Calculated properties

When a C atom (in CH3O; bonded to 3 H and O) of reacted MeOH (split into CH3O (on Hf) and H (on O)) on pristine surface of amorphous HfO2 (θ = 0.84 nm⁻²) is calculated with r2SCAN+rVV10 (remark: one small patch, and a learned potential made the glass; other products may be lower), the shortest bond length C-H is 1.09 Å, the longest bond length C-H is 1.10 Å, the bond length C-O is 1.40 Å and the height above the adsorbate-free surface's top heavy atom is 1.2 Å. When a C atom (bonded to 3 H and O; one of 4 alike) of intact adsorbed Ti(OMe)4 on uncovered (111) face of iridium (θ = 0.98 nm⁻²) is calculated with r2SCAN+rVV10, the shortest bond length C-H is 1.09 Å, the longest bond length C-H is 1.10 Å, the bond length C-O is 1.41 Å and the height above the adsorbate-free surface's top heavy atom is 3.9 Å. We ran r2SCAN+rVV10 on a C atom (in a molecule with no bond to the surface; bonded to 3 H and N; one of 8 alike) of intact adsorbed Hf(NMe2)4 on β-Si3N4(0001) with 6.0 NH2 and 6.0 NH per nm² (coverage 0.67 per nm²) and found that its shortest bond length C-H is 1.09 Å, its longest bond length C-H is 1.10 Å, its bond length C-N is 1.45 Å and its height above the adsorbate-free surface's top heavy atom is 6.6 Å.